## *CH3CH(CH3)OH → *CH3C(CH3)OH + *H on C6H6*-precovered Mo(110), 1.7 C6H6* nm⁻², A = 1.75 nm²
harmonic transition-state theory on rev-vdW-DF2 results
remark: this method missed its lab check on clean surfaces' barriers; any barrier to entering the layer is left out; may be too fast, as any rise to the separated fragments isn't counted
log10 of the reaction probability per collision from the gas (300 °C, if the layer doesn't block it): -3.8

## reaction Ir(MeCp)(cod)* → Ir(cyclo[C(CH2)CHCHCHCH])(cod)* + H* on Ir(111) precovered with 7.4 O per nm², 1.61 nm² cell, cod: 1,5-cyclooctadiene
harmonic transition-state theory on RPBE//rev-vdW-DF2 results
remark: any barrier to entering the layer is left out; may be too fast, as any rise to the separated fragments isn't counted
log10 of the reaction probability per collision from the gas (300 °C, if the layer doesn't block it): -21.4